DFT results

| formula | space group | theory | CBM effective mass [mₑ] |
|---|---|---|---|
| In2RaF8 | C2/m | r²SCAN | 0.46 |